According to r2SCAN, an O atom (bonded to 1 In and 2 Ga at 1.82 to 2.15 Å) in a-InGaZnO4 (low density, 5.53 g/cc) (quenched sample no. 6, free of defects) (remark: such values missed their lab check; a learned potential made the glass) has a quadrupole coupling C_Q of ¹⁷O of 5.50 MHz and a field-gradient asymmetry η of 0.76.